Calculated properties

HSE06-D3(BJ)//r2SCAN+rVV10 gives the reaction SiMe(NMe2)3 → SiC7H21N3(H)* (in which the surface's O-H bond parts, with what it took from the surface in brackets; SiMe(NMe2)3 = tris(dimethylamino)(methyl)silane) on amorphous SiO2 with 4.1×10¹⁴ OH/cm² (1.45 nm² cell) (remark: r2SCAN+rVV10 missed its lab check on barriers; one patch of a glass that a learned potential made; the reference surface relaxed to a lower form; the slab has a lower form) a transition-state energy (relative to the separated reactants) of -1.02 eV.